Calculated properties

r2SCAN+rVV10 run on thallic chloride (space group No. 12), ISPIN = 1 finished: formation energy per atom = -0.93 eV atom⁻¹; vs observed: TlCl3 (monoclinic, C2/m): formation enthalpy -315 kJ/mol (298 K)
r2SCAN run on AgCrS2 (space group R3m) finished: formation energy per atom = -0.74 eV atom⁻¹
r2SCAN run on ZrV2Se4 (space group No. 8) finished: formation energy per atom = -1.28 eV atom⁻¹
r2SCAN+rVV10 run on Zr2BS (space group No. 166) finished: formation energy per atom = -1.38 eV atom⁻¹
r2SCAN run on KPbIO6 (space group No. 149) finished: formation energy per atom = -0.88 eV atom⁻¹
r2SCAN run on In2Ti5N3 (space group No. 166) finished: formation energy per atom = -1.36 eV atom⁻¹
r2SCAN+rVV10 run on Li5Hg2Sn (space group No. 139) finished: formation energy per atom = -0.40 eV atom⁻¹
r2SCAN run on NaSc4S5 (space group No. 166) finished: formation energy per atom = -2.07 eV atom⁻¹